Computed values

When WSe<sub>2</sub>, 5 layers, AbA/BaB/CbC/BaB/AbA stacking (sites lettered from the bottom, anions in capitals) is calculated with optB86b-vdW (remark: not checked against measurements; sensitive to the choice of valence shells), the interlayer binding energy per interface is 25.13 meV/Å².
We ran DFT-LDA on a bilayer of PtSSe (S-Pt-Se from the bottom) on ZrS2 sliding from AbC AbC to AbC BcA stacking (sites lettered from the bottom, anions in capitals, strained to a common lattice) (remark: not checked against measurements; the LDA lacks long-range dispersion) and found that its interlayer binding energy, AbC AbC stacking is 15.41 meV/Å².